Ag$_{3}$FeBr$_{6}$ in P2$_{1}$ | r2SCAN+U+rVV10 | per-atom electron population of the occupied Ag(4d) states: 9.9 | normalized first moment of the occupied Ag 4d projected density of states about the VBM: -2.78 eV | per-atom electron population of the occupied Fe(3d) states: 6.0 | normalized first moment of the occupied Fe 3d projected density of states about the VBM: -6.51 eV | per-atom electron population of the occupied Br(4p) states: 5.5 | normalized first moment of the occupied Br 4p projected density of states about the VBM: -2.81 eV
Nb$_{3}$TeAt$_{7}$ in P3m1 | r2SCAN+rVV10 | per-atom electron population of the occupied At(6p) states: 5.1 | normalized first moment of the occupied At 6p projected density of states about the VBM: -2.79 eV
Ra$_{3}$PaO$_{6}$ in R-3 | r2SCAN meta-GGA | per-atom electron population of the occupied Pa(6d) states: 1.7 | mean energy of the filled protactinium 6d states measured from the Fermi level: -2.41 eV | per-atom electron population of the occupied Pa(5f) states: 1.6 | mean energy of the filled protactinium 5f states measured from the Fermi level: -1.30 eV | per-atom electron population of the occupied O(2p) states: 5.0 | mean energy of the filled oxygen 2p states measured from the Fermi level: -1.44 eV
InTiVF$_{6}$ in C2/c | r2SCAN+U | per-atom electron population of the occupied In(5s) states: 1.9 | normalized first moment of the occupied In 5s projected density of states about the VBM: -2.76 eV | per-atom electron population of the occupied In(5p) states: 0.3 | normalized first moment of the occupied In 5p projected density of states about the VBM: -6.51 eV | per-atom electron population of the occupied Ti(3d) states: 1.9 | normalized first moment of the occupied Ti 3d projected density of states about the VBM: -4.05 eV
LaRuGa$_{2}$ in P2$_{1}$/m | r2SCAN meta-GGA | per-atom electron population of the occupied La(5d) states: 2.2 | mean energy of the filled lanthanum 5d states measured from the Fermi level: -2.77 eV | per-atom electron population of the occupied La(4f) states: 0.3 | mean energy of the filled lanthanum 4f states measured from the Fermi level: -1.55 eV | per-atom electron population of the occupied Ru(4d) states: 7.4 | mean energy of the filled ruthenium 4d states measured from the Fermi level: -2.13 eV
Ni$_{7}$CuZn$_{4}$ in P-1 | r2SCAN meta-GGA | per-atom electron population of the occupied Ni(3d) states: 9.0 | mean energy of the filled nickel 3d states measured from the Fermi level: -1.71 eV | per-atom electron population of the occupied Cu(3d) states: 9.7 | mean energy of the filled copper 3d states measured from the Fermi level: -3.17 eV | per-atom electron population of the occupied Zn(3d) states: 10 | mean energy of the filled zinc 3d states measured from the Fermi level: -7.55 eV
MgAg$_{4}$Ga$_{4}$ in C2/m | r2SCAN meta-GGA | per-atom electron population of the occupied Ag(4d) states: 9.8 | mean energy of the filled silver 4d states measured from the Fermi level: -5.36 eV | per-atom electron population of the occupied Ga(4s) states: 1.3 | mean energy of the filled gallium 4s states measured from the Fermi level: -6.42 eV | per-atom electron population of the occupied Ga(4p) states: 2.4 | mean energy of the filled gallium 4p states measured from the Fermi level: -3.63 eV
monoclinic double perovskite Sr₂CoWO₆ | r2SCAN+U | per-atom electron population of the occupied Co(3d) states: 7.2 | normalized first moment of the occupied Co 3d projected density of states about the VBM: -2.52 eV | per-atom electron population of the occupied W(5d) states: 3.0 | normalized first moment of the occupied W 5d projected density of states about the VBM: -4.90 eV | per-atom electron population of the occupied O(2p) states: 5.1 | normalized first moment of the occupied O 2p projected density of states about the VBM: -2.92 eV
NdCuAl$_{3}$ in I4mm | r2SCAN meta-GGA | per-atom electron population of the occupied Nd(5d) states: 2.4 | mean energy of the filled neodymium 5d states measured from the Fermi level: -2.05 eV | per-atom electron population of the occupied Cu(3d) states: 9.7 | mean energy of the filled copper 3d states measured from the Fermi level: -3.73 eV | per-atom electron population of the occupied Al(3p) states: 2.2 | mean energy of the filled aluminum 3p states measured from the Fermi level: -2.99 eV
Sr3Mg2Al7 in R-3m | r2SCAN meta-GGA | per-atom electron population of the occupied Al(3p) states: 2.7 | mean energy of the filled aluminum 3p states measured from the Fermi level: -2.60 eV
Pd2AuSb in Fm-3m | r2SCAN meta-GGA | per-atom electron population of the occupied Sb(5p) states: 3.3 | mean energy of the filled antimony 5p states measured from the Fermi level: -4.34 eV
BiSeBr in Pnma | r2SCAN+rVV10 | per-atom electron population of the occupied Bi(6s) states: 1.9 | normalized first moment of the occupied Bi 6s projected density of states about the VBM: -9.86 eV | per-atom electron population of the occupied Bi(6p) states: 2.2 | per-atom electron population of the occupied Se(4p) states: 4.4 | normalized first moment of the occupied Se 4p projected density of states about the VBM: -1.84 eV | per-atom electron population of the occupied Br(4p) states: 5.4
Cs2MnBr2Cl4 in I4/mmm | r2SCAN+U+rVV10 | per-atom electron population of the occupied Cs(5p) states: 6.0 | normalized first moment of the occupied Cs 5p projected density of states about the VBM: -6.16 eV | per-atom electron population of the occupied Mn(3d) states: 5.1 | normalized first moment of the occupied Mn 3d projected density of states about the VBM: -4.01 eV | per-atom electron population of the occupied Br(4p) states: 5.4 | normalized first moment of the occupied Br 4p projected density of states about the VBM: -1.17 eV
ScMg$_{6}$Zr in P4/mmm | r2SCAN meta-GGA | per-atom electron population of the occupied Sc(3d) states: 2.3 | mean energy of the filled scandium 3d states measured from the Fermi level: -0.91 eV | per-atom electron population of the occupied Zr(4d) states: 3.9 | mean energy of the filled zirconium 4d states measured from the Fermi level: -1.27 eV
La$_{6}$Al$_{2}$Ge in P-62m | r2SCAN meta-GGA | per-atom electron population of the occupied Ge(4s) states: 1.3 | mean energy of the filled germanium 4s states measured from the Fermi level: -8.03 eV | per-atom electron population of the occupied Ge(4p) states: 2.9 | mean energy of the filled germanium 4p states measured from the Fermi level: -1.94 eV
Ag$_{2}$SnGeS$_{4}$ in Ama2 | r2SCAN meta-GGA | per-atom electron population of the occupied Ag(4d) states: 9.8 | normalized first moment of the occupied Ag 4d projected density of states about the VBM: -3.32 eV | per-atom electron population of the occupied Sn(5s) states: 1.9 | normalized first moment of the occupied Sn 5s projected density of states about the VBM: -5.29 eV | per-atom electron population of the occupied Sn(5p) states: 1.6 | per-atom electron population of the occupied Ge(4s) states: 1.2